DFT results

Formula & Case & Functional & Remark & Segregation energy from a substitutional site in bulk Mo (negative if bound) [eV] \\
\hline
Pd in bcc Mo at the Σ = 3 symmetric tilt boundary, GB plane (111), rotation axis [1$\bar{1}$0] & segregation site: most open Mo, boundary area per solute atom = 0.69 nm² & r2SCAN & this method missed its lab check & -1.33 \\